PET-OMat-S+D3(BJ) (machine-learned potential) predicts that TaNbP2 in Imm2 has a modulus of rigidity (Hill average) of 119.8 GPa and a Hill Young's modulus EH of 301.4 GPa.

MACE-MPA-0 (machine-learned potential) predicts that MgGeNBi in No. 156 has a modulus of rigidity (Hill average) of 11.21 GPa, a Hill Young's modulus EH of 30.27 GPa, a C11 of 58.96 GPa, a C12 of 29.46 GPa, a C13 of 19.99 GPa and a C33 of 49.31 GPa.

DFT (r2SCAN) gives Mg5ZnO6 in No. 123 a modulus of rigidity (Hill average) of 123.1 GPa, a Hill Young's modulus EH of 297.9 GPa, a C11 of 348.8 GPa, a C12 of 57.10 GPa and a C13 of 106.3 GPa.

DFT-PBEsol predicts that Ga2AlP3 in No. 44 has a modulus of rigidity (Hill average) of 50.42 GPa and a Hill Young's modulus EH of 126.4 GPa.

Stillinger-Weber (force field) predicts that CdZn5S6 in No. 156 has a modulus of rigidity (Hill average) of 27.61 GPa, a Hill Young's modulus EH of 74.12 GPa, a C11 of 116.1 GPa, a C12 of 55.92 GPa, a C13 of 59.04 GPa and a C33 of 124.8 GPa.

DFT-PBE predicts that Ga3PAs2 in No. 119 has a modulus of rigidity (Hill average) of 43.95 GPa, a Hill Young's modulus EH of 107.8 GPa, a C11 of 131.6 GPa, a C12 of 20.59 GPa and a C13 of 44.86 GPa.

PBE+D3(BJ) gives trigonal selenium a modulus of rigidity (Hill average) of 19.53 GPa, a Hill Young's modulus EH of 47.55 GPa and an isotropic Poisson ratio (VRH) of 0.217. As measured, it has a shear modulus of 6.6 GPa (trigonal gray, polycrystal), a Young's modulus of 23.4 GPa (trigonal, isotropic value calculated from elastic data) and a Poisson's ratio of 0.27 (trigonal, isotropic value calculated from elastic data).

PET-OMat-S (machine-learned potential) predicts that Ni2W3 in Immm has a modulus of rigidity (Hill average) of 73.87 GPa, a Hill Young's modulus EH of 201.1 GPa, an isotropic Poisson ratio (VRH) of 0.361, an aggregate compressional wave velocity VP of 4.647 km/s, an isotropic aggregate VS of 2.167 km/s and a Debye temperature ΘD from the average sound velocity of 300.5 K.

PET-MAD-S 1.6 (machine-learned potential) predicts that NaSnFBr2 in No. 123 has a modulus of rigidity (Hill average) of 8.84 GPa, a Hill Young's modulus EH of 23.97 GPa, a C11 of 59.79 GPa, a C12 of 12.50 GPa, a C13 of 3.47 GPa and a C33 of 92.54 GPa.

DFT-PBEsol gives CuPt-ordered In0.5Ga0.5As in No. 160 (remark: doubtful) a modulus of rigidity (Hill average) of 30.96 GPa, a Hill Young's modulus EH of 79.24 GPa, a C11 of 104.0 GPa, a C12 of 40.39 GPa, a C13 of 32.69 GPa and a C33 of 120.3 GPa.

SevenNet-0 (machine-learned potential) gives GaC2N in No. 17 (remark: doubtful: it relaxed to a cell whose proportions differ from the given one's by over 8%) a modulus of rigidity (Hill average) of 130.2 GPa, a Hill Young's modulus EH of 336.0 GPa, an isotropic Poisson ratio (VRH) of 0.290, an empirical-model Hv of 19.67 GPa, an aggregate compressional wave velocity VP of 9.019 km/s and an isotropic aggregate VS of 4.908 km/s.

GFN1-xTB (tight binding) predicts that Al3P2As in P3m1 has a modulus of rigidity (Hill average) of 34.43 GPa, a Hill Young's modulus EH of 88.65 GPa, a C11 of 123.4 GPa, a C12 of 46.51 GPa, a C13 of 38.40 GPa and a C33 of 131.3 GPa.

DFT-PBE gives Sr2HfZrO6 in No. 123 a modulus of rigidity (Hill average) of 92.97 GPa, a Hill Young's modulus EH of 232.7 GPa, a C11 of 321.8 GPa, a C12 of 72.94 GPa and a C13 of 72.97 GPa.

PET-OMat-S+D3(BJ) (machine-learned potential) gives BaSrZr2O6 in P4/mmm a modulus of rigidity (Hill average) of 92.29 GPa, a Hill Young's modulus EH of 231.2 GPa, a C11 of 311.8 GPa, a C12 of 79.19 GPa, a C13 of 77.24 GPa and a C33 of 312.2 GPa.

BLYP predicts that Sn2GeSeTe2 in No. 164 has a modulus of rigidity (Hill average) of 26.80 GPa, a Hill Young's modulus EH of 64.85 GPa, a C11 of 70.85 GPa, a C12 of 16.91 GPa and a C13 of 24.17 GPa.

PET-OMat-S (machine-learned potential) predicts that Na4SrSe2I2 in No. 123 has a modulus of rigidity (Hill average) of 5.77 GPa, a Hill Young's modulus EH of 15.54 GPa, a C11 of 24.44 GPa, a C12 of 15.16 GPa, a C13 of 12.60 GPa and a C33 of 23.02 GPa.

PET-OMAD-S (machine-learned potential) gives TiVGa5 in No. 26 a modulus of rigidity (Hill average) of 66.20 GPa, a Hill Young's modulus EH of 163.8 GPa, an isotropic Poisson ratio (VRH) of 0.238, an aggregate compressional wave velocity VP of 5.287 km/s, an isotropic aggregate VS of 3.102 km/s and a Debye temperature ΘD from the average sound velocity of 411.2 K.

DFT-PBEsol predicts that ordered BeSe0.25S0.75 in No. 215 has a modulus of rigidity (Hill average) of 62.71 GPa, a Hill Young's modulus EH of 153.4 GPa, a C11 of 152.2 GPa, a C12 of 62.39 GPa and a C44 of 78.44 GPa.

DFT-PBEsol gives wurtzite aluminum arsenide (lattice parameters set to GaAs values) a modulus of rigidity (Hill average) of 37.88 GPa, a Hill Young's modulus EH of 96.60 GPa, a C11 of 127.6 GPa, a C12 of 49.89 GPa and a C13 of 35.91 GPa. When unstrained AlAs (F-43m) is measured, the shear modulus is 42.4 GPa and the Young's modulus is 116 GPa.

MACE-MPA-0 (machine-learned potential) predicts that scandium aluminate in No. 161 has a modulus of rigidity (Hill average) of 102.8 GPa, a Hill Young's modulus EH of 259.1 GPa, a C11 of 367.7 GPa, a C12 of 159.9 GPa, a C13 of 91.53 GPa and a C33 of 249.1 GPa. Measurements on ScAlO3 (perovskite, Pnma) find a shear modulus of 140 GPa (isotropic aggregate).

optB86b-vdW gives YScN2 in P4/mmm a modulus of rigidity (Hill average) of 139.3 GPa, a Hill Young's modulus EH of 333.2 GPa, a C11 of 366.8 GPa, a C12 of 91.45 GPa, a C13 of 88.25 GPa and a C33 of 372.9 GPa.

PET-OMat-S (machine-learned potential) predicts that In2AlN3 in No. 119 has a modulus of rigidity (Hill average) of 69.35 GPa, a Hill Young's modulus EH of 178.4 GPa, a C11 of 256.0 GPa, a C12 of 51.99 GPa, a C13 of 112.7 GPa and a C33 of 187.5 GPa.

MACE-MPA-0 (machine-learned potential) gives Lu4AlNbO10 in No. 9 a modulus of rigidity (Hill average) of 43.60 GPa, a Hill Young's modulus EH of 112.4 GPa, an isotropic Poisson ratio (VRH) of 0.289, an aggregate compressional wave velocity VP of 4.538 km/s, an isotropic aggregate VS of 2.471 km/s and a Debye temperature ΘD from the average sound velocity of 338.6 K.

PET-OMat-S (machine-learned potential) predicts that SnAlAsSe in No. 123 has a modulus of rigidity (Hill average) of 36.71 GPa, a Hill Young's modulus EH of 92.14 GPa, a C11 of 110.0 GPa, a C12 of 47.52 GPa, a C13 of 25.45 GPa and a C33 of 147.9 GPa.

MACE-MPA-0 (machine-learned potential) predicts that Ca4CSeI2 in No. 12 has a modulus of rigidity (Hill average) of 22.68 GPa, a Hill Young's modulus EH of 56.05 GPa, an isotropic Poisson ratio (VRH) of 0.235, an aggregate compressional wave velocity VP of 4.174 km/s, an isotropic aggregate VS of 2.455 km/s and a Debye temperature ΘD from the average sound velocity of 267.2 K.

SevenNet-0 (machine-learned potential) gives ordered Si0.5Ge0.5 in No. 44 a modulus of rigidity (Hill average) of 32.79 GPa, a Hill Young's modulus EH of 85.03 GPa, an isotropic Poisson ratio (VRH) of 0.297, an empirical-model Hv of 4.951 GPa, an aggregate compressional wave velocity VP of 5.443 km/s and an isotropic aggregate VS of 2.927 km/s.

MACE-MPA-0 (machine-learned potential) predicts that Mn3PdNi4 in No. 65 has a modulus of rigidity (Hill average) of 49.11 GPa and a Hill Young's modulus EH of 132.1 GPa.

PET-MAD-S 1.6 (machine-learned potential) predicts that AgBeSb in No. 186 has a modulus of rigidity (Hill average) of 17.82 GPa, a Hill Young's modulus EH of 48.30 GPa, a C11 of 92.28 GPa, a C12 of 67.88 GPa, a C13 of 23.78 GPa and a C33 of 92.26 GPa.

MACE-MPA-0 (machine-learned potential) gives MgZn4S4Se in No. 160 a modulus of rigidity (Hill average) of 27.37 GPa, a Hill Young's modulus EH of 71.80 GPa, a C11 of 103.2 GPa, a C12 of 49.63 GPa, a C13 of 37.06 GPa and a C33 of 118.7 GPa.

PET-OMAD-S+D3(BJ) (machine-learned potential) predicts that Sr3CaSe4 in Cmmm has a modulus of rigidity (Hill average) of 30.35 GPa and a Hill Young's modulus EH of 75.70 GPa.

DFT (r2SCAN) predicts that palladium ditelluride in No. 205 has a modulus of rigidity (Hill average) of 24.62 GPa, a Hill Young's modulus EH of 66.63 GPa, a C11 of 106.0 GPa, a C12 of 60.45 GPa, a C44 of 25.92 GPa and an isotropic Poisson ratio (VRH) of 0.353.

MACE-MPA-0 (machine-learned potential) gives Sc2AlN3 in No. 8 a modulus of rigidity (Hill average) of 64.00 GPa, a Hill Young's modulus EH of 167.0 GPa, an isotropic Poisson ratio (VRH) of 0.305, an aggregate compressional wave velocity VP of 8.008 km/s, an isotropic aggregate VS of 4.245 km/s and a Debye temperature ΘD from the average sound velocity of 610.5 K.